PBE gives Fe incorporated on the Mn sublattice in 2-MnP4 (P-1) (16.7% Fe) a unit-cell parameter a of 5.116 Å, a cell length b of 5.854 Å, a lattice constant c of 5.874 Å, an average distance from the dopant site to its 6 nearest neighbors of 2.266 Å and a relative change in volume per atom of 0.437 %.

r²SCAN gives As4 Ge1 Rb2 Zn3 (C222) an electronic DOS in a window of about ±0.4 eV centered on the Fermi energy of 0.096 states/eV per atom.

PBEsol predicts that an Au(111) slab (11.8 Å film) (remark: doubtful) has an E_vac − EF of 5.24 eV. As measured, the (111) surface of Au (Fm-3m) has a work function of 5.3 eV (single crystal, (111) face).

PBEsol gives a neutral Ta interstitial in M'-YTaO4 (P2/c) (24-atom cell) a greatest distance moved by any host atom of 0.264 Å.

r2SCAN+rVV10 gives a 2H-CuInO2(11-20) slab (P6_3/mmc) (5.0 Å film) a theoretical band-gap energy of 0.47 eV.

PBE+D3 gives a two-dimensional (2D) nanosheet of Bi4 S3 Se3 (C2/m) (2 layers) an IP of 5.84 eV.

PBEsol gives a neutral La-on-Zn antisite in La2 Pd2 Sn1 Zn1 (Pc) (24-atom cell) an electronic DOS in a window of about ±0.4 eV centered on the Fermi energy of 0.689 states/eV per atom.

SevenNet-l3i5 (machine-learned potential) gives a Li2 O2 Pd1(010) slab (Immm) (5.7 Å film) a surface energy γ of 0.58 J m-2.

LDA (VWN) gives Mo2 Nb1 (P-3m1) (under +2.4% of biaxial strain in the (0001) plane ({111} on the underlying cubic axes)) an electronic DOS in a window of about ±0.4 eV centered on the Fermi energy of 0.584 states/eV per atom.

PBE+D3(BJ) gives SnCuO2 (P4mm) a V/N of 15.3 Å³/atom.

LDA gives a Ge4 Si1(100) slab (C2/m) (11.4 Å film, hydrogen-capped) (remark: doubtful: the cell's symmetry or starting geometry may have kept it from a lower structure) an electron affinity χ of 3.74 eV.

PET-OMat-S+D3(BJ) (machine-learned potential) predicts that Cl6 La1 Y1 (P-6) has a formation energy per atom of -2.67 eV per atom.

LDA predicts that Cd incorporated on the Al sublattice (next to 3 As and 1 Sb) in Al2 As1 Sb1 (R3m) (1 in 14) has a unit-cell parameter a of 4.139 Å, a lattice constant c of 20.61 Å, an average distance from the dopant site to its 4 nearest neighbors of 2.646 Å and a relative change in volume per atom of 0.731 %.

PBE gives a neutral Ca vacancy (next to 6 Cl) in a sheet of Ca1 Cl1 F1 (36-atom cell, from the pure elements) (remark: doubtful) a formation energy of 8.84 eV.

SevenNet-l3i5 (machine-learned potential) predicts that a Ge1 Ni2 Si1(010) slab (P2_1/m) (8.4 Å film) has a surface energy γ of 1.40 J m-2.

HSE06 gives anatase-type SnO2 (I4_1/amd) a theoretical minimum direct band gap of 3.269 eV. In experiments on SnO2 (tetragonal, P42/mnm), the band gap is 3.6 eV.

HSE06 gives an As1 In2 Sb1(11-20) slab (P3m1) (4.4 Å film) an IP of 5.55 eV.

r²SCAN predicts that Al1 Ga2 Ta1 (I-4m2) has an electronic DOS in a window of about ±0.2 eV centered on the Fermi energy of 0.125 states/eV per atom.

r2SCAN+rVV10 gives V substituting for Cr in Li2CrO4 (Cmcm) (12.5% V) a theoretical largest eigenvalue gap in the neighborhood of the Fermi level of 2.556 eV and a theoretical ε(lowest unoccupied) − ε(highest occupied) of 0.061 eV.

MACE-MPA-0 (machine-learned potential) gives a Fe1 Ga1 Mn1 Pt1(110) slab (F-43m) (8.5 Å film) a surface energy γ of 1.52 J m-2.

PBEsol predicts that HfVO4 (P21/c) has a net magnetic moment μ of 0.17 μ_B/atom.

LDA predicts that a neutral P-on-Br antisite in a sheet of MoPBr (36-atom cell, from the pure elements) (remark: doubtful: it includes the strain energy of another functional's geometry) has a formation energy of 0.26 eV.

PBE predicts that a C1 N1 Ti2(11-20) slab (R-3m) (6.1 Å film) has an electronic DOS in a window of about ±0.2 eV centered on the Fermi energy of 0.585 states/eV per atom.

PW91 gives a Si1 Ta2(101) slab (I4/mcm) (9.7 Å film) (remark: doubtful: it includes the strain energy of another functional's geometry) a surface energy γ of 2.57 J m-2.